Simulation summary

cubic BaMgFeH₆ (F4̄3m, cubic); PBEsol; formation energy -0.32 eV per atom